DFT results

Task: estimate the HSE06 (on a learned potential's structures, which DFT didn't relax again where its forces were small, with any size correction from that potential's own relaxations, and in HSE06's lattice) result for titanium(IV) oxide-II (space group Pbcn, #60) (ion: O, by: vacancy, directions: 1) (remark: here with no correction for the supercell's size).
Answer: HSE06 migration energy for vacancy-mediated O diffusion along the most favorable pathway 1.17 eV

Q: What does a search for hops corrected in HSE06 (with a learned potential, which alone relaxed some or all structures) give for norbergite-type Al3BO6 (ion: O, by: vacancy, directions: 1) (remark: here with no correction for the supercell's size)?
A: The HSE06 migration energy for vacancy-mediated O diffusion along the most favorable pathway is 1.92 eV.

Q: What does HSE06 (on a learned potential's structures, which DFT didn't relax again where its forces were small, with any size correction from that potential's own relaxations, and in HSE06's lattice) give for Ba2InAlO5 (space group P63/mmc)?
A: The HSE06 migration energy for vacancy-mediated O diffusion along the most favorable pathway is 0.51 eV.

Q: What does a search for hops corrected in HSE06 (with a learned potential, which alone relaxed some or all structures) give for orthorhombic lanthanum gallium oxide (ion: O, by: vacancy, directions: 1)?
A: The HSE06 migration energy for vacancy-mediated O diffusion along the most favorable pathway is 0.36 eV.